DFT results

With HSE, we obtain for the neutral Pd vacancy (V(Pd)) (next to 2 Bi, 8 Pd and 2 Ti) in tetragonal TiPd6Bi (P4/mmm, no. 123) (32-site supercell, all Δμ = 0 relative to the elemental phases) (remark: doubtful: it includes the strain energy of another functional's geometry) a defect formation enthalpy ΔH_f of 1.7 eV. With optB88-vdW, we obtain for Ti10TaNb (C2/m) (remark: doubtful: it includes the strain energy of another functional's geometry) a formation energy of 0.1 eV per atom. Calculations on the neutral Ti vacancy (V(Ti)) (next to 1 C, 2 N and 3 O) in triclinic Ti6CN2O3 (P-1, no. 2) (36-site supercell, all Δμ = 0 relative to the elemental phases) with GGA-PBEsol (remark: doubtful: it relaxed to a cell whose proportions differ from the given one's by over 8%) yield a defect formation enthalpy ΔH_f of 2.1 eV. Calculations on Re replacing Hf (Re(Hf)) in cotunnite HfO2 (Pnma, no. 62) (1 out of 8) with r²SCAN yield a ΔE_sub of 8.3 eV.